Formula & Symmetry & Case & Functional & Remark & Result \\
\hline
CH3CN on Si-terminated CoSi2(111) with 5.4 N atoms per nm² preadsorbed & - & in-plane cell area 1.12 nm² & rev-vdW-DF2 & the surface itself rearranges; the layer has a lower arrangement that the search missed; may include a further rebuilding of the surface; the layer is metastable & Bader charge on the adsorbate (net) -0.08 e; adsorbate-induced work function change -1.09 eV; maximum harmonic vibrational wavenumber of the adsorbate 3024 cm^-1 \\
solvated intermediate in oxidation of the Si-Si bond of cluster SiH(SiH3)2-SiH3 (Si model) by HO2⁻ in aqueous solution & - & 2 further explicit waters, etchant at 1 mol/L, multistep oxidation; at this point: with the bond whole & B3LYP-D4/C-PCM & - & distance between the central Si and the leaving Si 2.382 Å \\
MgO & Fm-3m & Ga on Mg's site next to Sc on Mg's site, charge 0, atom: Ga with 6 O at 2.13 to 2.47 Å, part of the defect & HSE06 ΔSCF on r²SCAN geometries & such values missed their lab check, which had only other elements & Ga 2p core-level shift with respect to Ga_Mg in the +1 charge state -2.18 eV \\
reaction Rh(CH2CHCHCH2)(Cp)* → Rh(CH2CHCCH2)(Cp)* + H* on Rh(211) precovered with 7.9 NH per nm² & - & in-plane cell area 1.78 nm² & harmonic transition-state theory on optB88-vdW//rev-vdW-DF2 & the same calculation in rev-vdW-DF2 missed its lab check on clean surfaces' barriers; may be too fast, as any rise to the separated fragments isn't counted & log10 k_fwd (s⁻¹) at 200 °C 4.8; log10 k_fwd (s⁻¹) at 300 °C 6.1; log10 k_fwd (s⁻¹) at 400 °C 7.0; decadic logarithm of the reactive sticking coefficient at 300 °C in the absence of blocking by the layer -1.8 \\
initially clean Cu(111) with 9.1 H atoms added per nm² & - & recoil ejection of Cu from the surface, surface-normal outward recoil, Er = 5.27 eV, Cu with 9 Cu-Cu / 2 Cu-H bonds to the surface, 0.93 Å below the topmost atom, lateral cell 0.66 nm², 0 K, one trajectory & r²SCAN molecular dynamics & - & restoring force F acting on the recoiling Cu atom at 13.99 fs 0.87 eV/Å; restoring force F acting on the recoiling Cu atom at 27.19 fs 1.09 eV/Å; restoring force F acting on the recoiling Cu atom at 40.39 fs 1.69 eV/Å; restoring force F acting on the recoiling Cu atom at 55.79 fs 1.97 eV/Å; restoring force F acting on the recoiling Cu atom at 73.39 fs 2.15 eV/Å; restoring force F acting on the recoiling Cu atom at 97.59 fs 1.48 eV/Å \\
amorphous phase of In-Ga-Zn-O with 1:3:2 cation stoichiometry & - & O atom (bonded to 2 Ga and 2 Zn; to 1 In, 2 Ga and 1 Zn without the defect; 3.08 Å from the defect) at interstitial H (charge -1; as H on metal; nearest metals In at 1.8 Å, In at 2.3 Å, Ga at 2.4 Å, Ga at 2.7 Å and Ga at 3.1 Å) & LAK on r²SCAN geometries & such values missed their lab check; a learned potential made the glass; usually not the lowest form at this charge; includes a lasting rearrangement of the glass & ¹⁷O quadrupolar coupling constant C_Q -3.30 MHz \\
β-Si3N4(0001) with 6.0 NH2 and 6.0 NH per nm² & - & etch step (*N)2(*NH)Si(NH2) + HF(g) + H2O(g) → (*N)(*NH)SiF(NH2) + *NH + H2O(g) (HF breaking the Si-N back bond (to *N), with H2O as the proton's relay), 1.50 nm² cell & ωB97M-V//r²SCAN+rVV10 with a CCSD(T) cluster correction & not checked against measurements & total adsorption energy of both molecules before reaction, negative if bound -1.28 eV; reaction energy from the separated reactants to the separated products 0.71 eV; E(adsorbed products) − E(separated reactants) 0.20 eV \\
sapphire (Al2O3) & - & Ge atom occupying an Al lattice site neighboring an O vacancy, spin magnetic moments of 1 and 0 μB in charge states +2 and +1, respectively & HSE06 & one charge is never the lowest (negative U); such energies were too low in their lab check & vertical emission energy for recombination of a conduction band electron with the defect in charge state +2 4.05 eV; vertical absorption energy for exciting an electron from the defect at charge +1 to the conduction band 7.73 eV; vertical photoluminescence energy for hole capture at charge +1 0.39 eV; vertical photoionization energy for hole emission from charge state +2 4.06 eV \\
monoclinic Ga2O3 & - & Zn atom occupying a Ga lattice site neighboring a Zn atom occupying a Ga lattice site, defect charge -1, electron spin 1/2, sites Ga (CN 4, ⟨Ga–O⟩ = 1.84 Å) and Ga (CN 4, ⟨Ga–O⟩ = 1.84 Å), point symmetry close to Cs & PBEsol on HSE06 geometries & - & combined contribution of all gallium atoms to the net spin magnetisation -0.01 electrons; combined contribution of all oxygen atoms to the net spin magnetisation 0.97 electrons; combined contribution of all zinc atoms to the net spin magnetisation 0.04 electrons \\
dissociation step SiH(CH3)3(ad) → SiH(CH3)2(ad) + CH3(ad) on Ru(0001) precovered with 5.9 × 10¹⁴ CH3/cm² & - & in-plane cell area 1.02 nm² & harmonic transition-state theory on r²SCAN+rVV10//rev-vdW-DF2 & the same calculation in rev-vdW-DF2 missed its lab check on clean surfaces' barriers; an adsorbed state may be short-lived; only an estimate, as no saddle converged; may be too fast, as any rise to the separated fragments isn't counted & log10 k_fwd (s⁻¹) at 200 °C 5.9; log10 k_fwd (s⁻¹) at 300 °C 6.8; log10 k_fwd (s⁻¹) at 400 °C 7.4 \\
monoclinic ZrO2 & - & Fe atom occupying a Zr lattice site, spin magnetic moments of 6 and 5 μB in charge states +2 and +1, respectively & HISS & such values missed their lab check & E_rel (q = +2, from the q = +1 geometry) 1.29 eV; Huang-Rhys parameter for charge state +2, from the relaxed geometry of charge state +1 32; ħΩ (charge +2, +2/+1 configuration coordinate) 36 meV; E_rel (q = +1, from the q = +2 geometry) 1.39 eV; Huang-Rhys parameter for charge state +1, from the relaxed geometry of charge state +2 32; ħΩ (charge +1, +2/+1 configuration coordinate) 39 meV \\
bond scission in SiH3SiHSiH3* to give SiH3SiH* and SiH3* on NiSi(010) with a mixed Ni–Si termination (axis convention b < a < c) & - & - & rev-vdW-DF2 & this method missed its lab check; the surface itself rearranges; an adsorbate has partly split & transition-state energy relative to the adsorbed reactant 0.24 eV \\
α-cristobalite SiO2(101) with a single-silanol density of 4.9 nm⁻² & - & band of the Si-O stretch of OH bonded to Si (mixed with the motion of the slab's own bonds; 2 modes per cell) at the reacting site before the step O-HfCl3* + tBuOH → O-HfCl2(OtBu)* + HCl (earlier: HfCl4 binds at O-H and loses Cl as HCl), in-plane cell area of 1.6 nm² & rev-vdW-DF2 & such values missed their lab check in r2SCAN+rVV10 & intensity-weighted mean harmonic frequency 957 cm^-1 \\
2H-stacked WS2 (P63/mmc) in which titanium substitutes for 4.17% of the tungsten atoms (impurity density 7.7×10²⁰ cm⁻³) & - & ordered uncharged dopants in a bulk layered crystal, r2SCAN+rVV10-optimized lattice of the undoped material, spin-orbit effects ignored & r²SCAN on r²SCAN+rVV10 geometries & not checked against measurements; its carriers just fill a band of the ordered array, and might be free in a random alloy & energy of the electron valley a fraction 0.25 from K toward H, referenced to the CBM, undoped host 0.168 eV; shift on doping of the conduction valley located 0.25 of the way from K to H relative to the conduction band minimum 0.007 eV \\
the reaction ZrF4* + Si* → ZrF3* + SiF* on Si-terminated ZrSi2(021) (axes c < a < b) & - & - & r²SCAN+rVV10//rev-vdW-DF2 & this method puts whole depositions too far uphill & reaction energy relative to isolated adsorbed species, without coadsorbate interactions -0.24 eV \\
zinc-blende GaP & F-43m & N on P's site next to a vacancy of Ga, charge -1, spin 1, about C3v symmetry, nucleus: Ga with 4 P at 2.36 to 2.37 Å, 4.6 Å from the atom with the most spin, mean of 6 alike & HSE06 & the isotropic part lacks core polarization & Fermi contact term for ⁶⁹Ga -4.25 MHz; Ga-69 dipolar hyperfine constant A_dip (A∥ = A_iso + 2A_dip) -0.12 MHz \\